DFT results

[r2SCAN] a-In–Ga–Zn–O with cation ratio In:Ga:Zn = 1:2:1, In atom (bonded to 6 O; to 5 O without the defect; 3.97 Å from the defect) at an O vacancy holding two H (charge 0; as two H on metals; the missing O was bonded to 2 Ga and 1 Zn; nearest metals Zn at 1.7 Å, Ga at 1.9 Å, Ga at 2.1 Å, Ga at 3.1 Å and Zn at 3.3 Å) (remark: such values missed their lab check, which had only other elements; a learned potential made the glass): quadrupole coupling C_Q of ¹¹⁵In = 240 MHz, field-gradient asymmetry η = 0.28
[HSE06 on r2SCAN geometries] a-In-Ga-O (cation ratio In:Ga = 3:1), In atom (bonded to 5 O; 3.37 Å from the defect) at interstitial H (charge +1; as a hydroxyl; nearest metals Ga at 2.4 Å, In at 2.6 Å, In at 2.7 Å, In at 2.8 Å and In at 3.1 Å) (remark: such values missed their lab check, which had only other elements; a learned potential made the glass): quadrupole coupling C_Q of ¹¹⁵In = -374 MHz
[r2SCAN with semicore states] a-In-Zn-O (cation ratio In:Zn = 2:1), In atom (bonded to 6 O at 2.13 to 2.38 Å), quenched, defect-free, sample ID 5 (remark: such values missed their lab check, which had only other elements; a learned potential made the glass): quadrupole coupling C_Q of ¹¹⁵In = 129 MHz
[LAK on r2SCAN geometries] amorphous In-Ga-Zn oxide (In:Ga:Zn = 2:1:1), In atom (bonded to 6 O; 3.76 Å from the defect) at interstitial H (charge -1; as a hydroxyl; nearest metals Ga at 2.2 Å, Zn at 2.3 Å, In at 2.4 Å, In at 3.0 Å and In at 3.0 Å) (remark: such values missed their lab check, which had only other elements; a learned potential made the glass; it may ionize in a larger cell; metals trap two of the electrons, and in HSE06 such forms are almost never as stable as charge +1; the sign means little, as η is near 1): quadrupole coupling C_Q of ¹¹⁵In = -160 MHz
[r2SCAN] a-In–Ga–Zn–O with cation ratio In:Ga:Zn = 3:1:1, In atom (bonded to 5 O; 3.85 Å from the defect) at an O vacancy holding one H (charge -1; as H on metal; the missing O was bonded to 2 In, 1 Ga and 1 Zn; nearest metals Zn at 2.0 Å, Ga at 2.1 Å, In at 2.3 Å, In at 2.5 Å and In at 3.2 Å) (remark: such values missed their lab check, which had only other elements; a learned potential made the glass; it may ionize in a larger cell; metals trap two of the electrons, and in HSE06 such forms are almost never as stable as charge +1): quadrupole coupling C_Q of ¹¹⁵In = -311 MHz, field-gradient asymmetry η = 0.28
[r2SCAN] amorphous In-Ga-Zn oxide (In:Ga:Zn = 10:1:1), In atom (bonded to 5 O; 3.30 Å from the defect) at an O vacancy (charge +2; the missing O was bonded to 3 In; nearest metals In at 1.8 Å, In at 2.4 Å, In at 2.5 Å, In at 3.2 Å and In at 3.3 Å) (remark: such values missed their lab check, which had only other elements; a learned potential made the glass): quadrupole coupling C_Q of ¹¹⁵In = -235 MHz, field-gradient asymmetry η = 0.74
[r2SCAN] a-In-Ga-O (cation ratio In:Ga = 2:1), In atom (bonded to 5 O; to 6 O without the defect; 2.17 Å from the defect) at an O vacancy (charge +2; the missing O was bonded to 3 In; nearest metals In at 2.2 Å, In at 2.3 Å, In at 2.5 Å, In at 3.4 Å and In at 3.4 Å) (remark: such values missed their lab check, which had only other elements; a learned potential made the glass): quadrupole coupling C_Q of ¹¹⁵In = -219 MHz, field-gradient asymmetry η = 0.80
[HSE06 on r2SCAN geometries] amorphous In-Ga-Zn oxide (In:Ga:Zn = 2:1:2), In atom (bonded to 5 O; to 4 O without the defect; 3.96 Å from the defect) at interstitial H (charge -1; as H on metal; nearest metals In at 1.8 Å, In at 2.0 Å, Zn at 2.4 Å, Zn at 2.7 Å and In at 3.2 Å) (remark: such values missed their lab check, which had only other elements; a learned potential made the glass; usually not the lowest form at this charge): quadrupole coupling C_Q of ¹¹⁵In = -195 MHz
[HSE06 on r2SCAN geometries] a-In–Ga–Zn–O with cation ratio In:Ga:Zn = 1:1:4, In atom (bonded to 5 O; to 6 O without the defect; 2.45 Å from the defect) at an O vacancy holding one H (charge -1; as H on metal; the missing O was bonded to 1 In and 3 Zn; nearest metals Zn at 1.7 Å, Zn at 1.9 Å, Zn at 2.0 Å, In at 2.4 Å and Zn at 3.6 Å) (remark: such values missed their lab check, which had only other elements; a learned potential made the glass; it may ionize in a larger cell; metals trap two of the electrons, and in HSE06 such forms are almost never as stable as charge +1; includes a lasting rearrangement of the glass): quadrupole coupling C_Q of ¹¹⁵In = -247 MHz
[HSE06 on r2SCAN geometries] a-In–Ga–Zn–O with cation ratio In:Ga:Zn = 3:2:1, In atom (with a share of the trapped electrons; neighbours O at 2.13, 2.21, 2.41 and 2.52 Å; nearest metal In at 2.87 Å; 5.37 Å from the defect) at interstitial H (charge -1; as a hydroxyl; nearest metals Ga at 2.3 Å, Zn at 2.6 Å, In at 2.7 Å, Ga at 2.7 Å and Ga at 3.0 Å) (remark: such values missed their lab check, which had only other elements; a learned potential made the glass; it may ionize in a larger cell; metals trap two of the electrons, and in HSE06 such forms are almost never as stable as charge +1; the sign means little, as η is near 1): quadrupole coupling C_Q of ¹¹⁵In = -253 MHz, field-gradient asymmetry η = 0.93
[LAK on r2SCAN geometries] amorphous phase of InGaZnO4 (3 K/ps quench), In atom (bonded to 5 O; 2.68 Å from the defect) at interstitial H (charge +1; as a hydroxyl; nearest metals Ga at 2.2 Å, Zn at 2.4 Å, Zn at 2.4 Å, Zn at 2.5 Å and In at 2.7 Å) (remark: such values missed their lab check, which had only other elements; a learned potential made the glass): quadrupole coupling C_Q of ¹¹⁵In = 284 MHz
[LAK on r2SCAN geometries] a-In-Zn-O (cation ratio In:Zn = 5:1), In atom (bonded to 5 O at 2.05 to 2.29 Å), quenched, defect-free, sample ID 3 (remark: such values missed their lab check, which had only other elements; a learned potential made the glass): quadrupole coupling C_Q of ¹¹⁵In = -161 MHz
[LAK on r2SCAN geometries] In2O3 (amorphous), In atom (bonded to 5 O at 2.09 to 2.16 Å), quenched, defect-free, sample ID 7 (remark: such values missed their lab check, which had only other elements; a learned potential made the glass): quadrupole coupling C_Q of ¹¹⁵In = 282 MHz
[r2SCAN] a-In-Zn-O (cation ratio In:Zn = 1:3), In atom (bonded to 6 O; to 5 O without the defect; 2.70 Å from the defect) at interstitial H (charge -1; as a hydroxyl; nearest metals In at 2.6 Å, Zn at 2.7 Å, In at 2.7 Å, Zn at 2.9 Å and Zn at 2.9 Å) (remark: such values missed their lab check, which had only other elements; a learned potential made the glass; it may ionize in a larger cell; metals trap two of the electrons, and in HSE06 such forms are almost never as stable as charge +1; includes a lasting rearrangement of the glass; the sign means little, as η is near 1): quadrupole coupling C_Q of ¹¹⁵In = -178 MHz, field-gradient asymmetry η = 0.90
[LAK on r2SCAN geometries] a-In–Ga–Zn–O with cation ratio In:Ga:Zn = 1:4:1, In atom (bonded to 5 O; to 6 O without the defect; 3.09 Å from the defect) at interstitial H (charge -1; as a hydroxyl; nearest metals Zn at 2.4 Å, Ga at 2.5 Å, Zn at 2.6 Å, Ga at 2.6 Å and In at 3.1 Å) (remark: such values missed their lab check, which had only other elements; a learned potential made the glass; metals trap two of the electrons, and in HSE06 such forms are almost never as stable as charge +1; includes a lasting rearrangement of the glass): quadrupole coupling C_Q of ¹¹⁵In = 114 MHz
[r2SCAN with semicore states] amorphous In-Ga oxide (In:Ga = 1:1), In atom (bonded to 6 O at 2.12 to 2.31 Å), defect-free, quenched sample 8 (remark: such values missed their lab check, which had only other elements; a learned potential made the glass): quadrupole coupling C_Q of ¹¹⁵In = -230 MHz
[HSE06 on r2SCAN geometries] a-In–Ga–Zn–O with cation ratio In:Ga:Zn = 5:1:6, In atom (with a share of the trapped electrons; neighbours O at 2.16, 2.23 and 2.29 Å; nearest metal Zn at 2.89 Å; 2.73 Å from the defect) at interstitial H (charge -1; as a hydroxyl; nearest metals Zn at 2.5 Å, Zn at 2.6 Å, Ga at 2.7 Å, In at 2.7 Å and In at 2.8 Å) (remark: such values missed their lab check, which had only other elements; a learned potential made the glass; it may ionize in a larger cell; metals trap two of the electrons, and in HSE06 such forms are almost never as stable as charge +1; includes a lasting rearrangement of the glass; the sign means little, as η is near 1): quadrupole coupling C_Q of ¹¹⁵In = 251 MHz, field-gradient asymmetry η = 0.90
[HSE06 on r2SCAN geometries] a-In-Ga-O (cation ratio In:Ga = 1:2), In atom (bonded to 5 O and 1 H; to 6 O without the defect; 1.93 Å from the defect) at interstitial H (charge -1; as H on metal; nearest metals Ga at 1.7 Å, In at 1.9 Å, Ga at 3.0 Å, Ga at 3.3 Å and In at 3.3 Å) (remark: such values missed their lab check, which had only other elements; a learned potential made the glass; usually not the lowest form at this charge): quadrupole coupling C_Q of ¹¹⁵In = -241 MHz
[r2SCAN] a-In–Ga–Zn–O with cation ratio In:Ga:Zn = 4:1:1, In atom (with a share of the trapped electrons; neighbours O at 2.19, 2.32, 2.33 and 2.62 Å; nearest metal In at 2.94 Å; 1.34 Å from the defect) at an O vacancy (charge 0; the missing O was bonded to 2 In and 1 Ga; nearest metals In at 1.3 Å, In at 1.9 Å, Ga at 2.6 Å, Zn at 3.1 Å and In at 3.9 Å) (remark: such values missed their lab check, which had only other elements; a learned potential made the glass; the sign means little, as η is near 1): quadrupole coupling C_Q of ¹¹⁵In = -360 MHz, field-gradient asymmetry η = 0.94
[LAK on r2SCAN geometries] a-In–Ga–Zn–O with cation ratio In:Ga:Zn = 2:3:1, In atom (bonded to 6 O; 3.73 Å from the defect) at an O vacancy (charge 0; the missing O was bonded to 2 In and 2 Ga; nearest metals Ga at 1.7 Å, In at 1.9 Å, Ga at 2.6 Å, In at 2.7 Å and Ga at 3.6 Å) (remark: such values missed their lab check, which had only other elements; a learned potential made the glass): quadrupole coupling C_Q of ¹¹⁵In = -263 MHz
[HSE06 on r2SCAN geometries] a-In-Zn-O (cation ratio In:Zn = 1:2), In atom (bonded to 6 O; 3.24 Å from the defect) at interstitial H (charge -1; as a hydroxyl; nearest metals Zn at 2.4 Å, In at 2.5 Å, Zn at 2.6 Å, In at 2.7 Å and Zn at 2.7 Å) (remark: such values missed their lab check, which had only other elements; a learned potential made the glass; it may ionize in a larger cell; metals trap two of the electrons, and in HSE06 such forms are almost never as stable as charge +1): quadrupole coupling C_Q of ¹¹⁵In = -245 MHz
[LAK on r2SCAN geometries] amorphous In-Zn oxide (In:Zn = 1:5), In atom (bonded to 4 O; 3.70 Å from the defect) at an O vacancy holding two H (charge 0; as two H on metals; the missing O was bonded to 2 In and 2 Zn; nearest metals Zn at 1.9 Å, In at 2.2 Å, In at 2.5 Å, Zn at 2.7 Å and Zn at 3.6 Å) (remark: such values missed their lab check, which had only other elements; a learned potential made the glass): quadrupole coupling C_Q of ¹¹⁵In = -201 MHz
[r2SCAN with semicore states] a-In–Ga–Zn–O with cation ratio In:Ga:Zn = 5:1:3, In atom (bonded to 6 O at 2.11 to 2.34 Å), quenched, defect-free, sample ID 5 (remark: such values missed their lab check, which had only other elements; a learned potential made the glass): quadrupole coupling C_Q of ¹¹⁵In = -128 MHz